First-principles data

## KAg2VO4 (I-42m), (100) surface plane, thickness t = 11.6 Å
hybrid DFT (HSE06) results
IP: 6.2 eV

## K2MgGeS4 (C2), (100) surface plane, thickness t = 7.1 Å
DFT-PBEsol results
IP: 4.7 eV

## YFeF6 (C2/m), two-dimensional (2D) nanosheet, 2 layers thick
HISS results
IP: 11.6 eV

## silver indium telluride (Pna2_1), (010) surface plane, thickness t = 13.6 Å
hybrid DFT (HSE06) results
IP: 5.6 eV

## calcium peroxide, (001) thin film, thickness t ≈ 14 Å
DFT (LDA) results
IP: 4.2 eV

## ordered Ga0.75Al0.25P0.75As0.25 (Pmm2), (100) surface plane, thickness t = 9.7 Å
WC results
IP: 5.2 eV

## BaTiF6 (R-3m), (11-20) surface, 11.1 Å film
vdW-DF3-opt2 results
IP: 9.2 eV

## Ga4TeS3 (Cm), sheet, 1 layer
DFT (LDA) results
remark: doubtful
IP: 5.3 eV

## RbSb2Se4 (P-1), (110) surface plane, thickness t = 10.6 Å
HISS+SOC results
IP: 5.3 eV

## SrAc2S2H4 (I4/mmm), (100) surface plane, thickness t = 4.2 Å
vdW-DF-cx results
IP: 4.2 eV

## ordered In0.5Ga0.25Al0.25Te (C2), (100) surface plane, thickness t = 7.0 Å
DFT (r2SCAN) results
IP: 5.4 eV

## Sr4SbBr5 (C2/m), (010) surface plane, thickness t = 6.9 Å
HISS results
IP: 3.6 eV